DFT results

Compound  Space group  Case  Theory  Remark  Theoretical widest gap in the density of states around EF [eV]  Total magnetic moment per cell [μB]
In2Al3N5  R3m  neutral N vacancy (site 4 of 5), 40-atom cell  HISS  doubtful  2.237  1